Calculated properties

Task: estimate the r2SCAN+U result for Br5 Cl1 Cs2 U1 in I4mm.
Answer: V/N 38.6 Å³/atom

Q: What does r²SCAN give for Ca3 Hf2 N6 Ta1 in C2/m?
A: The interband imaginary permittivity ε″ at 0.5 eV is 2.8, the interband imaginary permittivity ε″ at 0.75 eV is 2.5, the interband imaginary permittivity ε″ at 1 eV is 1.0, the interband imaginary permittivity ε″ at 1.25 eV is 0.53, the interband imaginary permittivity ε″ at 1.5 eV is 0.23 and the interband imaginary permittivity ε″ at 2 eV is 0.23.